r²SCAN+rVV10 predicts that MoCl5 adsorbed on a full inhibitor layer of ethanol (bound by EtOH + OH* → C2H5O* + H2O; 3.4 per nm²), less one molecule per cell, on amorphous SiO2 surface with an OH density of 4.1 nm⁻² (cell footprint 1.45 nm²) (remark: one patch of a glass that a learned potential made; the slab has a lower form) has a shortest distance from the molecule's Mo to the surface's O of 2.25 Å, a height of the precursor's Mo above the undisturbed layer's top heavy atom of 1.5 Å and a net Bader charge of the adsorbed molecule of -0.09 e.
optB88-vdW//r²SCAN+rVV10 gives tetrakis(ethylmethylamido)hafnium adsorbed on a full inhibitor layer of 3-hexyne (bound by hexyne → C6H9* + ½ H2; 2.7 per nm²) on clean Cu(111) (cell footprint 1.48 nm²) (remark: not checked against measurements) a molecular adsorption energy (negative if bound) of -1.03 eV.
r²SCAN+rVV10//rev-vdW-DF2 predicts that AlH(CH3)2(ads) on Al3Ti(110) with Al termination (remark: the same calculation in rev-vdW-DF2 missed its lab check on binding energies; some starts fell apart, so it may be short-lived) has a harmonic free energy of adsorption at 10 Pa (200 °C) of -0.34 eV, a harmonic free energy of adsorption at 10 Pa (300 °C) of -0.06 eV and a harmonic free energy of adsorption at 10 Pa (400 °C) of 0.21 eV.
HSE06 predicts that interstitial F in amorphous In-Ga oxide (In:Ga = 2:1) (at a site where it rests at charge -1 as a fluoride ion, with F bonded to Ga at 1.98 Å, In at 2.30 Å, Fermi level at the conduction band minimum, against ½F2) (remark: a learned potential made the glass; not checked against measurements; one site in one model) has a formation energy (charge -1) of -2.90 eV.
harmonic transition-state theory on r²SCAN+rVV10//rev-vdW-DF2 predicts that decomposition of adsorbed CH2C(O)CC(CH)O to adsorbed CH2C(O)CCO and adsorbed CH on the Ir(211) surface (remark: the same calculation in rev-vdW-DF2 missed its lab check on barriers) has a log10 of the forward rate constant in s⁻¹ (200 °C) of -0.2, a log10 of the forward rate constant in s⁻¹ (300 °C) of 2.3, a log10 of the forward rate constant in s⁻¹ (400 °C) of 4.1 and a log10 of the backward rate constant in s⁻¹ (300 °C, per site at unit coverages) of 0.7.
transition-state theory on optB88-vdW//r²SCAN+rVV10 predicts that MoOCl4 adsorbed on chlorinated monoclinic HfO2(-111), with 2.3 terminal Cl and 6.9 bridging Cl per nm² (1.31 nm² cell) (remark: not checked against measurements; includes the strain of a crowded layer) has a Arrhenius activation energy of molecular desorption (250 °C) of 0.59 eV, a log10 of the rate constant of molecular desorption in s⁻¹ (150 °C) of 9.7, a log10 of the rate constant of molecular desorption in s⁻¹ (250 °C) of 11.1, a log10 of the rate constant of molecular desorption in s⁻¹ (350 °C) of 12.0 and a log10 of the rate constant of molecular desorption in s⁻¹ (450 °C) of 12.6.
LAK on r²SCAN geometries gives ZnO:F (P6₃mc) with [F] = 5.9×10²⁰ cm⁻³ (1.39% of O sites) (periodic neutral impurities, r2SCAN lattice of the undoped host, spin-orbit coupling neglected) (remark: not checked against measurements) a shift on doping of the lowest level into which the valence band edge splits of -0.258 eV, a spectral weight of the lowest level into which the valence band edge splits of 10 %, a shift on doping of the second-lowest level into which the valence band edge splits of 0.010 eV and a spectral weight of the second-lowest level into which the valence band edge splits of 87 %.
ωB97X-D3(BJ) predicts that gaseous Ru(Si(OH)3)2(C2H5)Cp(CO) has a dipole moment of 2.76 D.
r2SCAN predicts that an O atom (bonded to 1 In and 3 Zn; 2.61 Å from the defect) at an O vacancy (charge 0; the missing O was bonded to 1 In, 1 Ga and 2 Zn; nearest metals Ga at 1.6 Å, In at 1.7 Å, Zn at 2.4 Å, Zn at 2.5 Å and Zn at 3.5 Å) in amorphous In-Ga-Zn-O (In:Ga:Zn = 4:1:1) (remark: such values missed their lab check; a learned potential made the glass) has a quadrupole coupling C_Q of ¹⁷O of -1.56 MHz and a field-gradient asymmetry η of 0.31.
r2SCAN gives an interstitial Mn atom (Mn_i) in α-aluminum(III) oxide in R-3c (remark: this charge state isn't settled) a distance from the Mn atom to its nearest neighbour, O (charge 0) of 2.06 Å.
HSE06 on r²SCAN geometries predicts that a Zn atom (bonded to 4 O; 3.60 Å from the defect) (the higher in coupling of 2 such) at an O vacancy holding one H (charge -1; as H on metal; the missing O was bonded to 1 In and 3 Zn; nearest metals In at 1.9 Å, Zn at 1.9 Å, Zn at 2.3 Å, Zn at 2.4 Å and Zn at 3.6 Å) in a-InZnO (In:Zn = 1:2) (remark: such values missed their lab check; a learned potential made the glass; it may ionize in a larger cell; metals trap two of the electrons, and in HSE06 such forms are almost never as stable as charge +1) has a quadrupole coupling C_Q of ⁶⁷Zn of 29.9 MHz.
rev-vdW-DF2//r²SCAN+rVV10 gives the reaction [C2H5S]* + HfCp(NMe2)3 → NMe2* + [C2H5S]Hf(C5H5)(NMe2)2 (HfCp(NMe2)3 = (cyclopentadienyl)tris(dimethylamido)hafnium) at a full inhibitor layer of diethyl sulfide (bound by Et2S → C2H5S* + C2H5*; 2.5 per nm²) on clean Ru(0001) (cell footprint 1.57 nm²) (remark: not checked against measurements) a transition-state energy (relative to the separated reactants) of 2.34 eV, an activation barrier (from the adsorbed state) of 3.11 eV, a reaction energy (from the separated reactants to the adsorbed products) of 1.33 eV and a reaction energy (from the separated reactants to the separated products) of 2.07 eV.
rev-vdW-DF2//r²SCAN+rVV10 gives the reaction SiH4(g) → SiH3* + H* (dissociative adsorption) at two neighbouring top atoms (bare Si and bare Si) on otherwise H-covered Si(111) (1.15 nm² cell) (remark: r2SCAN+rVV10 missed its lab check on barriers) an activation barrier (from the adsorbed state) of -0.03 eV, a transition-state energy (relative to the separated reactants) of -0.27 eV, a reverse barrier of 2.24 eV and an overall barrier (largest rise from any state to a later one) of 0.00 eV.
B2GP-PLYP-D3(BJ)//ωB97X-D3(BJ) predicts that the gas-phase dissociation Cu(dmap)2 → Cu(dmap) + dmap (dmap: 1-dimethylamino-2-propoxo) (remark: not checked against measurements) has a bond dissociation energy at 0 K of 3.33 eV.
PBEsol (partly with r²SCAN force constants) + T-matrix and Boltzmann transport gives Sb substituting for Ga (Sb_Ga) in monoclinic gallium sesquioxide (Ga_oct site, charge state +2, n_def = 1 × 10²⁰ cm⁻³, scattering by free carriers not included) (remark: the same calculation in r2SCAN missed its lab check on dopants that give free carriers; the longest shear waves are probably too slow) a mean phonon-defect scattering rate from the mass change alone (1 THz) of 0.056 ns⁻¹.
r2SCAN gives a Zn atom (bonded to 4 O at 1.94 to 2.03 Å) in amorphous InGaZnO4 of low density (5.24 g/cm³) (defect-free, quenched sample 2) (remark: such values missed their lab check; a learned potential made the glass) a quadrupole coupling C_Q of ⁶⁷Zn of 38.3 MHz and a field-gradient asymmetry η of 0.33.